compound  space group  method  result
As1 In2 Pt8  P4/mmm, No. 123  the Boltzmann equation for a metal (on r²SCAN's electron-phonon coupling, with PBEsol's spin-orbit correction)  mean free path of electrons at 300 K in r2SCAN, with any correction for spin-orbit coupling 10.0 nm; phonon-limited resistivity at 300 K 33.39 μΩ cm; resistivity at 300 K of a square wire 8 nm wide in r2SCAN, with any correction for spin-orbit coupling 56.3 μΩ cm; Drude lifetime of the electrons at 300 K in r2SCAN, with any correction for spin-orbit coupling 19.3 fs; ratio of the highest to the lowest resistivity by direction in r2SCAN, with any correction for spin-orbit coupling 2.15; phonon-limited resistivity at 300 K along the best direction in r2SCAN, with any correction for spin-orbit coupling 27.44 μΩ cm
B1 V2  I4/m, No. 87  phonons alone in r²SCAN, at 300 K  mean free path of electrons at 300 K in r2SCAN, with any correction for spin-orbit coupling 5.2 nm; phonon-limited resistivity at 300 K 22.70 μΩ cm
Co1 La3 Zn1  C2/m, No. 12  phonons alone in r²SCAN, at 300 K  mean free path of electrons at 300 K in r2SCAN, with any correction for spin-orbit coupling 1.9 nm; phonon-limited resistivity at 300 K 177.23 μΩ cm
Hf2 N4 Sc3  C2/m, No. 12  the Boltzmann equation for a metal (on r²SCAN's electron-phonon coupling, with PBEsol's spin-orbit correction)  mean free path of electrons at 300 K in r2SCAN, with any correction for spin-orbit coupling 5.1 nm; phonon-limited resistivity at 300 K in r2SCAN, with any correction for spin-orbit coupling 55.12 μΩ cm; resistivity at 300 K of a square wire 8 nm wide in r2SCAN, with any correction for spin-orbit coupling 69.8 μΩ cm; Drude lifetime of the electrons at 300 K in r2SCAN, with any correction for spin-orbit coupling 10.6 fs; ratio of the highest to the lowest resistivity by direction in r2SCAN, with any correction for spin-orbit coupling 1.48; phonon-limited resistivity at 300 K along the best direction in r2SCAN, with any correction for spin-orbit coupling 46.68 μΩ cm
cuprostibite (dicopper antimonide)  -  the Boltzmann equation for a metal (on r²SCAN's electron-phonon coupling, with PBEsol's spin-orbit correction)  mean free path of electrons at 300 K in r2SCAN, with any correction for spin-orbit coupling 12.5 nm; phonon-limited resistivity at 300 K in r2SCAN, with any correction for spin-orbit coupling 9.95 μΩ cm; resistivity at 300 K of a square wire 8 nm wide in r2SCAN, with any correction for spin-orbit coupling 22.4 μΩ cm; Drude lifetime of the electrons at 300 K in r2SCAN, with any correction for spin-orbit coupling 12.1 fs; ratio of the highest to the lowest resistivity by direction 1.33; phonon-limited resistivity at 300 K along the best direction 9.14 μΩ cm
palladium ditelluride  P$\bar{3}$m1, No. 164  the Boltzmann equation for a metal (on r²SCAN's electron-phonon coupling, with PBEsol's spin-orbit correction)  mean free path of electrons at 300 K in r2SCAN, with any correction for spin-orbit coupling 6.1 nm; phonon-limited resistivity at 300 K in r2SCAN, with any correction for spin-orbit coupling 27.78 μΩ cm; resistivity at 300 K of a square wire 8 nm wide in r2SCAN, with any correction for spin-orbit coupling 44.4 μΩ cm; Drude lifetime of the electrons at 300 K in r2SCAN, with any correction for spin-orbit coupling 7.2 fs; ratio of the highest to the lowest resistivity by direction 1.19; phonon-limited resistivity at 300 K along the best direction 26.33 μΩ cm
Ge1 S5 Sc5  C2/m, No. 12  phonons alone in r²SCAN, at 300 K  mean free path of electrons at 300 K in r2SCAN, with any correction for spin-orbit coupling 12.5 nm; phonon-limited resistivity at 300 K 26.21 μΩ cm
Al2 Si1 Zr1  I$\bar{4}$m2, No. 119  phonons alone in r²SCAN, at 300 K  mean free path of electrons at 300 K in r2SCAN, with any correction for spin-orbit coupling 12.6 nm; phonon-limited resistivity at 300 K 33.66 μΩ cm
Cd1 Cu2 Sm2  P4/mbm, No. 127  phonons alone in r²SCAN, at 300 K  mean free path of electrons at 300 K in r2SCAN, with any correction for spin-orbit coupling 2.9 nm; phonon-limited resistivity at 300 K in r2SCAN, with any correction for spin-orbit coupling 50.51 μΩ cm
Mg1 Ru6 Zr5  Immm, No. 71  phonons alone in r²SCAN, at 300 K  mean free path of electrons at 300 K in r2SCAN, with any correction for spin-orbit coupling 27.8 nm; phonon-limited resistivity at 300 K in r2SCAN, with any correction for spin-orbit coupling 5.95 μΩ cm
O1 Ti6  P$\bar{3}$1c, No. 163  phonons alone in r²SCAN, at 300 K  mean free path of electrons at 300 K in r2SCAN, with any correction for spin-orbit coupling 3.0 nm; phonon-limited resistivity at 300 K in r2SCAN, with any correction for spin-orbit coupling 95.07 μΩ cm
η-Ti$_{3}$NiAl$_{2}$N  -  phonons alone in r²SCAN, at 300 K  mean free path of electrons at 300 K in r2SCAN, with any correction for spin-orbit coupling 6.4 nm; phonon-limited resistivity at 300 K in r2SCAN, with any correction for spin-orbit coupling 69.31 μΩ cm